{"formula": "c-boron nitride", "case": "Ru_B", "xc": "DD-RSH-CAM", "remark": "less sure for a partly filled d or f shell; a charge may not be stable", "transition level ε(+2/+1) measured from the VBM [eV]": 0.01, "transition level ε(+2/+1) measured down from the CBM [eV]": 6.53}
{"formula": "c-silicon", "case": "Zn_i, net spin 1 μB at charge +1 and 0 μB at charge 0", "xc": "DD-r2SCAN", "transition level ε(+1/0) measured from the VBM [eV]": 0.66, "transition level ε(+1/0) measured down from the CBM [eV]": 0.48}
{"formula": "Al atom inserted into amorphous Na2Si2O5", "case": "mean over cells' lowest sites", "xc": "r2SCAN meta-GGA", "remark": "not checked against measurements; a learned potential made the glass; charge or spin leaves the guest in some cells", "transition level ε(+1/0) measured from the VBM [eV]": 3.86}
{"formula": "α-gallium(III) nitride", "case": "Ru_Ga, net spin 3 μB at charge 0 and 4 μB at charge -1, in a metastable form at charge 0", "xc": "HSE06 hybrid DFT", "remark": "a lower electronic state was found; the spin is unsure", "transition level ε(0/-1) measured from the VBM [eV]": 2.47, "transition level ε(0/-1) measured down from the CBM [eV]": 0.74}
{"formula": "O interstitial in amorphous In-Zn-O (In:Zn = 5:1)", "case": "at a site where it rests at charge 0 as a peroxide ion, with O bonded to In at 2.31 Å, In at 2.36 Å, In at 2.42 Å, and O bonded to Zn at 2.06 Å, In at 2.20 Å, In at 2.39 Å", "xc": "HSE06 hybrid DFT", "remark": "a learned potential made the glass; not checked against measurements, and a related check on crystals missed; one site in one model", "transition level ε(0/-2) measured from the VBM [eV]": 1.72}
{"formula": "Mn on Mo's site in free-standing monolayer 2H-MoTe2", "xc": "r2SCAN+rVV10 + spin-orbit coupling", "remark": "such values missed their lab check", "transition level ε(+1/0) measured from the VBM [eV]": 0.14, "transition level ε(+1/0) measured down from the CBM [eV]": 0.90, "ε(+1/0) vs. vacuum [eV]": -4.81, "transition level ε(0/-1) measured from the VBM [eV]": 0.74, "transition level ε(0/-1) measured down from the CBM [eV]": 0.30, "ε(0/-1) vs. vacuum [eV]": -4.21}
{"formula": "alpha-aluminium fluoride", "case": "Fe_Al", "xc": "r2SCAN with HSE06 band edges", "remark": "less sure for a partly filled d or f shell; the host's gap may be too narrow; this method missed its lab check", "transition level ε(0/-1) measured from the VBM [eV]": 6.83, "transition level ε(0/-1) measured down from the CBM [eV]": 3.68}
{"formula": "A-type lanthana", "case": "H_i, in its lowest form at each charge", "xc": "DD-r2SCAN", "remark": "not checked against measurements", "transition level ε(+1/-1) measured from the VBM [eV]": 3.75, "rate of change with pressure of ET − EV for the (+1/-1) level [meV/GPa]": -8, "linear pressure coefficient of E_CBM − ε(+1/-1) [meV/GPa]": 11}
{"formula": "an extra Sb atom in organosilicate glass (SiCOH) with two methyl groups to three Si", "case": "mean over cells' lowest sites", "xc": "PBEsol on r2SCAN geometries", "remark": "not checked against measurements; the glass is a bond-switching model", "transition level ε(+2/+1) measured from the VBM [eV]": 0.10, "transition level ε(+1/0) measured from the VBM [eV]": 2.44, "transition level ε(0/-1) measured from the VBM [eV]": 4.16}
{"formula": "free-standing single layer of 1T-SnSe2 with one Sn atom missing", "xc": "dielectric-dependent range-separated hybrid r2SCAN", "remark": "the same atoms are lower as another defect; such values missed their lab check", "transition level ε(+2/+1) measured from the VBM [eV]": 0.98, "transition level ε(+2/+1) measured down from the CBM [eV]": 1.38, "ε(+2/+1) vs. vacuum [eV]": -6.06, "transition level ε(+1/0) measured from the VBM [eV]": 0.86, "transition level ε(+1/0) measured down from the CBM [eV]": 1.50, "ε(+1/0) vs. vacuum [eV]": -6.18}
{"formula": "HfZrO4", "sg": "P21", "case": "Ge on Zr's site, an ordered alloy", "xc": "G₀W₀@r2SCAN + r2SCAN relaxation energies", "remark": "the host's gap may be too narrow; the carriers probably lie mostly on the host's atoms; not converged with the cell's size; not checked against measurements", "transition level ε(0/-2) measured from the VBM [eV]": 3.96}
{"formula": "α-aluminum oxide", "case": "B_O", "xc": "HSE06 hybrid DFT", "remark": "an unsure finite-size correction; the host's gap may be too narrow", "transition level ε(+5/+3) measured from the VBM [eV]": 2.38, "transition level ε(+5/+3) measured down from the CBM [eV]": 5.73}
{"formula": "cuprite (copper(I) oxide)", "case": "Sb_Cu", "xc": "G₀W₀@r2SCAN + r2SCAN relaxation energies", "remark": "spin-orbit coupling matters here, and is left out; not converged with the cell's size; not checked against measurements", "transition level ε(+2/+1) measured from the VBM [eV]": -0.01}
{"formula": "monoclinic IGZO (InGaZnO4)", "sg": "P2/m", "case": "(Li_Zn + N_O) complex, with its cations ordered, in its lowest form at each charge", "xc": "r2SCAN meta-GGA", "remark": "the pair may not be bound; one charge would lose its carrier to a band; not checked against measurements", "transition level ε(-1/-2) measured from the VBM [eV]": 1.99, "rate of change with pressure of ET − EV for the (-1/-2) level [meV/GPa]": -9, "linear pressure coefficient of E_CBM − ε(-1/-2) [meV/GPa]": 29}
{"formula": "zinc-blende aluminium phosphide", "case": "As_Al", "xc": "DD-RSH-CAM", "transition level ε(+2/+1) measured from the VBM [eV]": 1.11, "transition level ε(+2/+1) measured down from the CBM [eV]": 1.38, "transition level ε(+1/0) measured from the VBM [eV]": 1.57, "transition level ε(+1/0) measured down from the CBM [eV]": 0.92}
{"formula": "β-gallium(III) oxide", "sg": "C2/m", "case": "(Ge_Ga + H_i) complex, in its lowest form at each charge", "xc": "r2SCAN meta-GGA", "remark": "the pair may not be bound; not checked against measurements", "transition level ε(+2/0) measured from the VBM [eV]": 2.83, "rate of change with pressure of ET − EV for the (+2/0) level [meV/GPa]": 6, "linear pressure coefficient of E_CBM − ε(+2/0) [meV/GPa]": 39}
{"formula": "beta-silicon carbide", "case": "Mo_C", "xc": "HSE06 hybrid DFT", "remark": "less sure for a partly filled d or f shell", "transition level ε(+2/+1) measured from the VBM [eV]": 1.18, "transition level ε(+2/+1) measured down from the CBM [eV]": 1.05, "transition level ε(+1/0) measured from the VBM [eV]": 1.80, "transition level ε(+1/0) measured down from the CBM [eV]": 0.43}
{"formula": "cubic aluminum antimonide (AlSb)", "sg": "F-43m", "case": "Zn_i", "xc": "HSE06 hybrid DFT", "remark": "a charge may not be stable; a lower state may be missing; spin-orbit coupling matters here, and is left out; this method missed its lab check", "transition level ε(+2/+1) measured from the VBM [eV]": 0.16, "transition level ε(+2/+1) measured down from the CBM [eV]": 1.59}
{"formula": "cristobalite-like germanium diselenide", "sg": "I-42d", "case": "W_Ge", "xc": "HSE06 hybrid DFT", "remark": "spin-orbit coupling matters here, and is left out; less sure for a partly filled d or f shell; the host's gap may be too narrow", "transition level ε(+1/0) measured from the VBM [eV]": 1.04, "transition level ε(+1/0) measured down from the CBM [eV]": 1.43, "transition level ε(0/-2) measured from the VBM [eV]": 1.79, "transition level ε(0/-2) measured down from the CBM [eV]": 0.68}
{"formula": "beta-silicon nitride", "case": "Rh_Si, in its lowest form at each charge", "xc": "r2SCAN meta-GGA", "remark": "not checked against measurements", "transition level ε(+1/0) measured from the VBM [eV]": 0.72, "rate of change with pressure of ET − EV for the (+1/0) level [meV/GPa]": 3, "linear pressure coefficient of E_CBM − ε(+1/0) [meV/GPa]": 11}
{"formula": "interstitial Ti inside the layer in free-standing monolayer 2H-WSe2", "xc": "r2SCAN+rVV10", "remark": "the same atoms are lower as another defect; such values missed their lab check", "transition level ε(-1/-2) measured from the VBM [eV]": 2.33, "transition level ε(-1/-2) measured down from the CBM [eV]": -0.63, "ε(-1/-2) vs. vacuum [eV]": -3.01}
{"formula": "monoclinic hafnia", "sg": "P21/c", "case": "Sn_Hf", "xc": "G₀W₀@r2SCAN + r2SCAN relaxation energies", "remark": "the host's gap may be too narrow; the carriers probably lie mostly on the host's atoms; not converged with the cell's size; not checked against measurements", "transition level ε(0/-2) measured from the VBM [eV]": 4.58}
{"formula": "C on Cl's site in free-standing monolayer BiOCl", "xc": "HSE06 hybrid DFT", "remark": "one charge is never the lowest in HSE06 (negative U); such values missed their lab check", "transition level ε(-1/-2) measured from the VBM [eV]": 2.50, "transition level ε(-1/-2) measured down from the CBM [eV]": 1.26, "ε(-1/-2) vs. vacuum [eV]": -5.67}
{"formula": "cubic yttrium oxide", "sg": "Ia-3, No. 206", "case": "Mn dopant on an Y site, charge-state-specific ground-state geometry", "xc": "r2SCAN meta-GGA", "remark": "not checked against measurements", "transition level ε(0/-1) measured from the VBM [eV]": 2.39, "rate of change with pressure of ET − EV for the (0/-1) level [meV/GPa]": 49, "linear pressure coefficient of E_CBM − ε(0/-1) [meV/GPa]": -21}
{"formula": "sinoite (disilicon dinitride oxide)", "case": "C_N", "xc": "r2SCAN with HSE06 band edges", "remark": "the host's gap may be too narrow; this method missed its lab check", "transition level ε(0/-1) measured from the VBM [eV]": 2.80, "transition level ε(0/-1) measured down from the CBM [eV]": 3.82}
{"formula": "Ru atom inserted into amorphous Hf2Si2O5N2", "case": "mean over cells' lowest sites", "xc": "r2SCAN meta-GGA", "remark": "not checked against measurements; a learned potential made the glass", "transition level ε(+4/+3) measured from the VBM [eV]": 0.11, "transition level ε(+3/+2) measured from the VBM [eV]": 0.68, "transition level ε(+2/+1) measured from the VBM [eV]": 1.36, "transition level ε(+1/0) measured from the VBM [eV]": 1.76, "transition level ε(0/-1) measured from the VBM [eV]": 2.37}
{"formula": "substitutional defect N_Se in an unsupported 1T-PtSe2 sheet one monolayer thick", "xc": "dielectric-dependent range-separated hybrid r2SCAN", "remark": "such values missed their lab check", "transition level ε(0/-1) measured from the VBM [eV]": 2.11, "transition level ε(0/-1) measured down from the CBM [eV]": 0.36, "ε(0/-1) vs. vacuum [eV]": -4.33}
{"formula": "baddeleyite (zirconium dioxide)", "case": "Mo_i", "xc": "r2SCAN with HSE06 band edges", "remark": "a lower state may be missing; less sure for a partly filled d or f shell; an unsure finite-size correction; the host's gap may be too narrow", "transition level ε(+3/+2) measured from the VBM [eV]": 2.76, "transition level ε(+3/+2) measured down from the CBM [eV]": 2.45}
{"formula": "W on Se's site in free-standing monolayer WSSe (Janus 2H)", "xc": "HSE06 hybrid DFT", "remark": "such values missed their lab check", "transition level ε(+2/+1) measured from the VBM [eV]": -0.50, "transition level ε(+2/+1) measured down from the CBM [eV]": 2.74, "ε(+2/+1) vs. vacuum [eV]": -6.32, "transition level ε(+1/0) measured from the VBM [eV]": 0.79, "transition level ε(+1/0) measured down from the CBM [eV]": 1.45, "ε(+1/0) vs. vacuum [eV]": -5.02}
{"formula": "substitutional defect Mn_Hf in an unsupported 1T-HfS2 sheet one monolayer thick", "xc": "r2SCAN+rVV10 + spin-orbit coupling", "remark": "one charge is never the lowest in HSE06 (negative U); such values missed their lab check", "transition level ε(+2/+1) measured from the VBM [eV]": 0.11, "transition level ε(+2/+1) measured down from the CBM [eV]": 1.46, "ε(+2/+1) vs. vacuum [eV]": -6.54, "transition level ε(+1/0) measured from the VBM [eV]": -1.33, "transition level ε(+1/0) measured down from the CBM [eV]": 2.89, "ε(+1/0) vs. vacuum [eV]": -7.97}
{"formula": "hawleyite (cadmium sulphide)", "case": "W_Cd", "xc": "r2SCAN with HSE06 band edges", "remark": "spin-orbit coupling matters here, and is left out; less sure for a partly filled d or f shell", "transition level ε(+2/+1) measured from the VBM [eV]": 1.82, "transition level ε(+2/+1) measured down from the CBM [eV]": 0.29}
{"formula": "alpha-quartz SiO2", "sg": "P3221", "case": "interstitial As", "xc": "DD-RSH-CAM", "remark": "a lower state may be missing; the host's gap may be too wide; this method missed its lab check", "transition level ε(0/-1) measured from the VBM [eV]": 7.83, "transition level ε(0/-1) measured down from the CBM [eV]": 3.10}